DFT results

r2SCAN+rVV10 run on tungsten disulfide (WS₂) in P6₃/mmc, No. 194, polytype 2H, shear plane (0001), shear direction [11̄00], other σij = 0 finished: length of the most stretched W–S bond at 5.2% shear strain = 2.408 Å, length of the most stretched W–S bond at 5.7% shear strain = 2.408 Å, length of the most stretched W–S bond at 6.1% shear strain = 2.408 Å, length of the most stretched W–S bond at 7% shear strain = 2.407 Å